Computed values

DFT (r2SCAN) gives CdCaSr2 (P-4m2, no. 115) a volume per atom of 41.4 Å³/atom.

DFT-PBEsol predicts that Zr3S2Cl6 (P-3m1, no. 164) has a density of 3.34 g/cm3 and an electronic DOS g(E_F) of 0.48 per eV per atom.

DFT (r2SCAN) gives Tc3Mo2N3 (P-6m2, no. 187) a volume per atom of 11.0 Å³/atom.

DFT (r2SCAN) gives YAu2Si2 (I4/mmm) a bulk modulus of 127 GPa.

DFT (LDA) gives Ta2NiSi2 (Immm) (compare: mixture) a V_0 (LDA) of 13.53 Å³/atom and a LDA-calculated formation enthalpy ΔH_f at 0 K of -0.725 eV/atom.

When Fe2Hf (MgCu2 type, Fd-3m) is measured, the saturation moment per atom is 0.973 μB. DFT (r2SCAN) gives C14 Fe2Hf (P63/mmc, no. 194) a largest atom-resolved magnetic moment of 2.56 μ_B, a magnetization of 0.98 T, a magnitude of the spin polarization at the Fermi level of 15 % and a magnetic energy difference ΔE = E_other − E_FM (lowest-energy other order) of 141 meV per magnetic atom.

DFT (r2SCAN) gives Ru3Mo2Ta3B2 (Amm2, no. 38) a G of 104 GPa and an E-modulus of 277 GPa.

the learned potential PET-MAD, at its own relaxed structure and not DFT's predicts that RuBa2O5 (P4/mmm, no. 123) has a MLIP equilibrium volume V_0 of 16.63 Å³/atom, a formation energy ΔE_f predicted by a machine-learned interatomic potential (MLIP) for its own relaxed structure of -2.085 eV/atom and a MLIP E_hull (MLIP-relaxed structure) of 36 meV/atom.

DFT (r2SCAN) predicts that InHg2AgS4 (Cm, no. 8) has a net magnetization of 0.00 Bohr magnetons per atom.

r²SCAN+rVV10 predicts that YBaLiSe3 (P21/m, no. 11) has a volume per atom of 27.4 Å³/atom.

DFT (r2SCAN) gives ZrTa4C5 (R-3m) a volume per atom of 11.4 Å³/atom.

As measured, CrOCl (Pmmn) has a formation enthalpy of -566.47 kJ/mol (298 K). DFT (LDA) gives CrOCl (Pmmn) (compare: mixture) a V_0 (LDA) of 14.81 Å³/atom, a LDA-calculated formation enthalpy ΔH_f at 0 K of -1.715 eV/atom and a largest atomic magnetic moment in the local density approximation of 2.33 μ_B.

DFT (r2SCAN) predicts that TiCu2Rb2S4 (P42/mcm, no. 132) has a ΔH_f of -1.24 eV/atom.

DFT (r2SCAN) predicts that Na2Ti2As2O (I4/mmm) has a density of 4.06 g/cm3, an E_compound − E_competing phases of -37 meV/atom and an atomization energy per atom of 4.31 eV/atom.

DFT (r2SCAN) predicts that Ga8FeLu2 (P4/mmm, no. 123) has a net magnetization of 0.00 Bohr magnetons per atom.

DFT-PBE gives V4Mg4B6O5 (R-3m, no. 166) a ΔH_f of -1.64 eV/atom.